Calculated properties

Formula & Symmetry & System & Functional & Remark & Result \\
\hline
chalcopyrite CuGaTe2 & I-42d & +3% uniaxial strain along [100], other dimensions held & PET-OMat-S (machine-learned potential) & without LO-TO splitting & top optical phonon 187 cm⁻¹ \\
Li$_3$BrICl & #9 & - & DFT (PBEsol) & - & static permittivity 5.1 \\
LaMg$_6$In$_2$ & #123 & fixed SrMg$_6$In$_2$ cell & r2SCAN meta-GGA & without LO-TO splitting & top optical phonon 247 cm⁻¹ \\
Au$_2$HPS$_4$ & #1 & (001) in-plane biaxial strain of +1% & r2SCAN meta-GGA & without LO-TO splitting & top optical phonon 2608 cm⁻¹ \\
Ti$_6$In$_2$O & #123 & - & DFT (PBEsol) & - & density 6.290 g/cm³; mean distance to the nearest neighbour 2.445 Å; lattice constant a 4.144 Å; lattice constant c 8.189 Å; mean distance from the O site to its 6 nearest neighbours 2.097 Å \\
Al2S2ClBr & Cm & +2.4% biaxial strain in the (010) plane & HSE06+D3 & - & volume 27.9 Å³ per atom \\
Au$_2$AgIn$_2$Sn & #115 & -2.25% biaxial strain parallel to (001), zero out-of-plane strain & r2SCAN meta-GGA & - & lowest optical phonon at the zone centre (negative if imaginary) 38.25 cm⁻¹ \\
Hf$_2$ZrSe$_2$Te$_4$ & #156 & +1.6% axial strain along [11$\bar{2}$0] at fixed cross-section & HSE06+D3(BJ) & - & density of states within about 0.2 eV of the Fermi level 0.124 states/eV per atom; energy relative to the unstrained cell 2.093 meV/atom; uniaxial stress, positive in tension 1.610 GPa \\
HfSnS4 & P3m1 & +1.5% biaxial strain in the (0001) plane, other dimensions held & PBE0-1/3 & - & calculated smallest direct gap 3.876 eV \\
Be2Cd2S3Se & P3m1 & - & DFT (PBEsol) & - & mean electron mass 0.18 electron masses \\
Mg2PI & R3m & - & DFT (PBEsol) & - & lowest optical phonon at the zone centre (negative if imaginary) 40.86 cm⁻¹; mean electronic relative permittivity 7.505; long-wavelength refractive index (mean over directions) 2.740 \\
RbTlPdF$_3$Br & #6 & (001) in-plane biaxial strain of -2% & evGW0@r²SCAN & - & calculated smallest direct gap 4.544 eV \\